According to DD-PBE0 on HSE06 geometries, v_Si-Hᵢ in Si (silicon) (charge 0, spin 1/2, about Cs symmetry, nucleus: Si with 4 Si at 2.34 to 2.38 Å, 5.95 Å from the atom with the most spin, mean of 2 alike) has a Voronoi spin population of the atom of 0.022 electrons.